{"formula": "TiBaF6", "sg": "Cmme", "xc": "HSE06", "remark": "doubtful: two programs disagree under PBEsol", "lowest optical phonon frequency at Γ (imaginary shown as negative) [cm⁻¹]": -169.2}
{"formula": "SnCu2S3", "sg": "Imm2", "case": "+2% (001) biaxial strain", "xc": "PBEsol+D3(BJ)", "electronic density of states near the Fermi level (within about 0.2 eV) [states/eV per atom]": 0.077}
{"formula": "TaScO4", "sg": "C2/m", "xc": "PBEsol", "formation energy [eV atom⁻¹]": -3.24}
{"formula": "GaZr2C", "sg": "R-3m", "xc": "PBEsol", "formation energy [eV atom⁻¹]": -0.80}
{"formula": "Al2Pt6B", "sg": "Fm-3m", "xc": "TM", "electronic density of states near the Fermi level (within about 0.2 eV) [states/eV per atom]": 0.458}
{"formula": "Co3Ni2Pt", "sg": "P4/mmm", "xc": "r²SCAN+rVV10", "net magnetic moment μ [μ_B/atom]": 1.26}
{"formula": "Ga2B2P3Sb", "sg": "R3m", "case": "lattice parameters set to Al2B2P3Sb values", "xc": "HSE06", "theoretical E_gap [eV]": 1.26}
{"formula": "Al2PSb", "sg": "R3m", "xc": "SOGGA11-X", "theoretical E_gap [eV]": 2.73}